| formula | system | functional | remark | initial-state Ga 1s binding-energy shift (relative to its element's mean in the defect-free film) [eV] | initial-state Ga 1s binding-energy shift (relative to the same atom without the defect) [eV] |
|---|---|---|---|---|---|
| amorphous InGaZnO4 of low density (5.53 g/cm³) | Ga atom (bonded to 4 O; 3.82 Å from the defect) at an O vacancy holding two H (charge +2; as one H on metal and a hydroxyl; the missing O was bonded to 1 In, 1 Ga and 1 Zn; nearest metals Zn at 1.9 Å, In at 2.1 Å, Ga at 2.7 Å, Zn at 3.4 Å and Zn at 3.4 Å) | DFT-r2SCAN | not checked against measurements; a learned potential made the glass; without the cell's charged background, about 0.2 eV higher per unit of positive charge; with the core hole its sign may differ | 0.21 | 0.07 |